| formula | symmetry | system | functional | remark | result |
|---|---|---|---|---|---|
| bare Ru(0001) | - | reaction Hf(OtBu)4 → C16H35HfO4* + H* (by C-H scission; Hf(OtBu)4 = tetrakis(tert-butoxo)hafnium) at a full inhibitor layer of 3-hexyne (bound by hexyne → C6H9* + ½ H2; 3.2 per nm²), less one molecule per cell,, 1.57 nm² cell | r2SCAN+rVV10 | not checked against measurements | TS energy relative to separated reactants 0.61 eV; ΔE‡ (from the adsorbed state) 1.50 eV; inhibitor-induced shift in transition-state energy (inhibited minus uninhibited surface, each at its best site) 2.92 eV; ΔE_rxn (separated reactants → adsorbed products) -0.27 eV |
| Mo_6/TiC(100) (clean surface) | - | lowest form found, unreacted with the surface | PBEsol | the same calculation in r2SCAN+rVV10 missed its lab check; rests on an intact structure that is metastable against reacting with the surface | E_frag (3 + 3 atoms, fragments adsorbed) 2.97 eV |
| aqueous-phase Al–O bond breaking by the H2PO4⁻ anion in aluminum silicate modeled by the Al(OH)2(H2O)-OSi(OH)3 cluster | - | 3 further explicit waters, etchant at 1 mol/L, a path on which the metal first binds the new group | ωB97M-V/SMD//B3LYP-D4 | this method missed its lab check; the change with temperature is unreliable; the metal has fewer neighbors than in many solids, so may react far more easily than its film; the metal may hold too few waters; ωB97M-V's barriers on metals are below measured ones; forms with a further bridge, which can be much lower, were left out | ΔG‡ at 80 °C (maximum rise in G from the reactants or any prior minimum) 43.8 kJ mol⁻¹; log10(k_Eyring/s⁻¹) per bond at 80 °C with 1 mol/L etchant 6.4; ΔG‡ at 160 °C (maximum rise in G from the reactants or any prior minimum) 44.8 kJ mol⁻¹; log10(k_Eyring/s⁻¹) per bond at 160 °C with 1 mol/L etchant 7.6 |
| 2L MoS2 (3R, AbA/BcB) | - | under a vertical pressure of 2 GPa, sites lettered from the bottom, anions in capitals | rev-vdW-DF2 with spin-orbit coupling | not checked against measurements | K-point splitting of the top two valence bands 101 meV; site-averaged interlayer electrostatic potential difference φ_upper − φ_lower -88.2 mV |
| amorphous phase of In-Ga-Zn-O with 4:1:1 cation stoichiometry | - | In atom (neighbours O at 2.13, 2.14, 2.17, 2.27 and 2.34 Å; H at 1.85 Å; nearest metal In at 3.15 Å; 1.84 Å from the defect) at interstitial H (charge -1; as H on metal; nearest metals In at 1.8 Å, In at 1.9 Å, Zn at 3.1 Å, In at 3.3 Å and Ga at 3.3 Å) | r2SCAN | not checked against measurements; a learned potential made the glass; usually not the lowest form at this charge; without the cell's charged background, about 0.2 eV higher per unit of positive charge; with the core hole its sign may differ | In 1s binding energy shift without final-state effects, relative to the In average in the defect-free film 0.14 eV; In 1s binding energy shift without final-state effects, relative to the same atom in the absence of the defect 0.19 eV |
| gas-phase dissociative ionization e⁻ + RhCp(CO)(PH3) → RhCp(PH3) + CO⁺ + 2 e⁻ | - | - | PBE0-D3(BJ)//ωB97X-D3(BJ) | not checked against measurements; a ground state's spin is unsure | thermodynamic energy threshold E_thr at 0 K 16.47 eV |
| an isolated pair of neutral I and W atoms | - | lowest electronic state found, positive if the W end is positive | scalar-relativistic r2SCAN | - | net electric dipole at a pair distance of 1.5 Å -0.06 D; net electric dipole at a pair distance of 1.6 Å 0.23 D; net electric dipole at a pair distance of 1.8 Å 0.86 D; net electric dipole at a pair distance of 2 Å 1.22 D; net electric dipole at a pair distance of 2.2 Å 1.67 D; net electric dipole at a pair distance of 2.4 Å 2.26 D |
| monoclinic HfO2 | - | Se at the O position, on the O site with 4 Hf neighbours at a mean 2.20 Å, net spin 0 μB at charge +4 and 1 μB at charge +3, in a metastable form at charge +3 | DD-r2SCAN + one-dimensional multiphonon theory with HSE06 coupling | it has rearranged away from the named sites; one charge is never the lowest (negative U); an unsure charge correction; the host also self-traps holes; the repulsion is overstated; depends on where the coupling is taken; such values missed their lab check badly, and real capture can be far faster | σp(T = 300 K) for direct multiphonon capture of a hole at a defect of charge +3 2.1e-23 cm² |
| initially bare anatase TiO2(101), after adsorbing 2.6 HBr per nm² | - | 1.16 nm² cell | r2SCAN+rVV10 | from a provisional projection | mean H-O ICOHP for added H bonded to 1 O -9.16 eV; ⟨ICOBI⟩(H–O), added H, CN_O = 1 0.75 |
| InGaZnO4 | P2/m | vacancy of In next to interstitial H, with its cations ordered, in its lowest form at each charge | DD-r2SCAN | not checked against measurements | ΔV_rel (q = -2, EF = EV) 0.2 Å³; charge-state -2 relaxation volume, Fermi level pinned to the conduction band edge -7.2 Å³; formation energy shift per percent of tensile biaxial (001) strain, q = -2, at EF = EV -21 meV/%; slope of defect formation energy vs. tensile strain, uniaxial stress along [100], charge -2, Fermi level at the valence band edge 20 meV/% |
| aqueous [RuF2(OH)3(H2O)]²⁻ | - | octahedral, doublet | B3LYP-D4/C-PCM with 12 explicit outer waters | - | mean bond length ⟨Ru–F⟩ 2.072 Å; average Ru–OH bond length 2.017 Å; average Ru–OH₂ bond length 2.179 Å; nHB donated to outer-shell waters 5; total number of HBs accepted from the outer solvating waters 11 |
| pristine p(2×2)-reconstructed Si(100) with buckled dimers | - | C atom (bonded to H and 2 C; one of 2 alike) of intact adsorbed benzotriazole, coverage 0.85 per nm² | r2SCAN on r2SCAN+rVV10 geometries | - | Bader effective charge of carbon in the ground state 0.07 e; initial-state ΔBE(C 1s) range across like atoms (max − min) 0.21 eV |
| a Si dangling bond (backed by three C) with added H near the interface of Al2O3 on 4H-SiC(0001) | - | 0.9 Å into the 4H-SiC from interface 1, the Si face, (0001), of 4H-SiC against Al2O3 | r2SCAN | one site in one model; a lower structure may be missing; the same calculation in HSE06 missed its lab check | passivation reaction energy referenced to H2 molecules, with the Fermi level at midgap of 4H-SiC (negative = exothermic) -1.59 eV |
| electron-impact ion-pair formation from gas-phase SiOCl(OH) yielding SiOCl⁺ and OH⁻ | - | - | r2SCAN-D4//ωB97X-D3(BJ) | not checked against measurements | thermodynamic energy threshold E_thr at 0 K 12.84 eV |
| Li–Zr pair (neutral atoms, isolated) | - | lowest electronic state found | scalar-relativistic r2SCAN | - | HOMO energy at 0.1 Å -4.26 eV; HOMO energy at 0.125 Å -4.25 eV; HOMO energy at 0.15 Å -4.27 eV; HOMO energy at 0.2 Å -4.35 eV; HOMO energy at 0.25 Å -4.43 eV; HOMO energy at 0.3 Å -4.16 eV |
| PdSr2 | Pnma | r2SCAN structure, axes b < a < c | HSE06 + Boltzmann transport with a constant mean free path | the same calculation in r2SCAN missed its lab check | weak-field ordinary Hall coefficient at 295 K with the magnetic field along the a axis -5.24 ×10⁻¹⁰ m³/C; 295 K ordinary Hall coeff. (low field, B along b, − for electrons, + for holes) -8.20 ×10⁻¹⁰ m³/C; 295 K low-field ordinary Hall coefficient (B along c, electrons negative, holes positive) -21.1 ×10⁻¹⁰ m³/C; ordinary ⟨RH⟩ (295 K, B → 0, orientation average) -11.5 ×10⁻¹⁰ m³/C |